bare W(110), surface W atom (bonded to 10 W, and to O of the adsorbate; 0.1 Å above the adsorbate-free surface's top heavy atom; one of 2 alike) beside intact adsorbed hexafluoroacetylacetone (enol), coverage 0.88 per nm² by r²SCAN+rVV10 => W-W bond length (min) 2.70 Å, maximum bond distance r_max(W–W) 3.20 Å, W–O(ads) bond length 2.20 Å